{"compound": "orthorhombic AlB2N3", "space_group": "Imm2", "method": "LDA", "calculated E_gap [eV]": 2.92}
{"compound": "Ga2AlP2As", "space_group": "P3m1", "system": "(11-20) surface, 9.8 Å film", "method": "PBE0@PBE", "calculated E_gap [eV]": 2.15}